[r2SCAN+rVV10] Y4AgZn [P4/mmm, No. 123]: N(E) within ~0.2 eV of E_F = 1.282 states/eV per atom
[DFT (LDA)] ScZrZn2 [Fm-3m], (110) surface, 4.7 Å film (remark: doubtful): N(E) within ~0.2 eV of E_F = 1.392 states/eV per atom
[OFR2] (001) CuTeSe surface [P213, No. 198], 12.6 Å thin film: N(E) within ~0.2 eV of E_F = 0.662 states/eV per atom
[r2SCAN+SOC] Ag2CuAl2 [Imm2]: N(E) within ~0.2 eV of E_F = 0.285 states/eV per atom
[DFT (r2SCAN)] (001) In3SnBi surface [C2/m, No. 12], 10.6 Å thin film: N(E) within ~0.2 eV of E_F = 0.402 states/eV per atom
[TASK] La5Se4S [I4/mmm, No. 139]: N(E) within ~0.2 eV of E_F = 0.529 states/eV per atom
[HSEsol] RuRhPtAl3 [Amm2], (010) surface, 8.3 Å film: N(E) within ~0.2 eV of E_F = 0.264 states/eV per atom
[r2SCAN+SOC] ScRu2P2 [I4/mmm, No. 139]: N(E) within ~0.2 eV of E_F = 0.366 states/eV per atom
[BLYP] (100) Ir2Co surface [C2/m, No. 12], 9.3 Å thin film: N(E) within ~0.2 eV of E_F = 1.451 states/eV per atom, spin polarization around the Fermi energy = -14.59 %, maximum spin magnetic moment on a single atom = 1.572 μ_B
[DFT-PBEsol] (110) RuRhPt2Al4 surface [P4mm, No. 99], 6.5 Å thin film: N(E) within ~0.2 eV of E_F = 0.374 states/eV per atom
[MS0] (110) V3Mo2Ru surface [P4/mmm, No. 123], 4.3 Å thin film (remark: doubtful): N(E) within ~0.2 eV of E_F = 1.193 states/eV per atom
[DFT (r2SCAN)] (100) TiV2N surface [P4/nmm, No. 129], 9.0 Å thin film: N(E) within ~0.2 eV of E_F = 0.845 states/eV per atom
[BLYP] (110) V3Ag2 surface [I4/mmm, No. 139], 8.5 Å thin film: N(E) within ~0.2 eV of E_F = 0.831 states/eV per atom
[HSE12s] Fe2CuAl3, thin film exposing the (110) face, roughly 8 angstroms thick: N(E) within ~0.2 eV of E_F = 0.201 states/eV per atom, spin polarization around the Fermi energy = -13.30 %, maximum spin magnetic moment on a single atom = 3.024 μ_B
[DFT-PBEsol] (110) Ti5In4Ga surface [P4/mmm, No. 123], 6.2 Å thin film: N(E) within ~0.2 eV of E_F = 1.394 states/eV per atom
[DFT-PBEsol] Ru7Co [P-6m2]: N(E) within ~0.2 eV of E_F = 0.867 states/eV per atom, spin polarization around the Fermi energy = -2.45 %, Hill shear modulus = 197.3 GPa, VRH Young's modulus = 493.1 GPa, elastic modulus C11 = 597.5 GPa, elastic modulus C12 = 201.7 GPa
[HSEsol] Pd2Ag2Al [I4/mmm, No. 139]: N(E) within ~0.2 eV of E_F = 0.202 states/eV per atom
[hybrid DFT (HSE06)] (010) Ti2In surface [Cmcm, No. 63], 14.4 Å thin film: N(E) within ~0.2 eV of E_F = 0.759 states/eV per atom
[optB86b-vdW] MgAg2TeSe4 [Imma], (110) surface, 13.9 Å film: N(E) within ~0.2 eV of E_F = 0.410 states/eV per atom
[DFT-PBEsol] SrInN, thin film exposing the (100) face, slab thickness of about 10 Å, indexed in the ordered cell, In atoms nearest the surface replaced with Li: N(E) within ~0.2 eV of E_F = 0.627 states/eV per atom
[rMS-RPBEl] (010) TiNbRu3Al surface [Amm2, No. 38], 8.6 Å thin film: N(E) within ~0.2 eV of E_F = 0.671 states/eV per atom
[DFT-PBEsol] (110) α-LiBi surface, 11.8 Å thin film: N(E) within ~0.2 eV of E_F = 0.389 states/eV per atom
[DFT (r2SCAN)] (10-10) YPd2Sb surface [P63/mmc, No. 194], 11.7 Å thin film: N(E) within ~0.2 eV of E_F = 0.612 states/eV per atom
[hybrid DFT (HSE06)] (110) Y2IrNi surface [Fm-3m, No. 225], 11.9 Å thin film: N(E) within ~0.2 eV of E_F = 0.437 states/eV per atom